DFT results

Formula	Symmetry	System	Functional	Mean radial displacement of the defect's first coordination shell (positive outward) [Å]	Maximum change in position of a host atom [Å]
Y3Co7Ni2	C2/m	neutral Y on the Ni site (YNi), simulation box of 36 atoms	DFT-r2SCAN	0.225	0.289
Pb4SnSe4Te	Cm	neutral Pb on the Se site (PbSe) (site 2 of 4), simulation box of 30 atoms	DFT-r2SCAN	0.051	0.086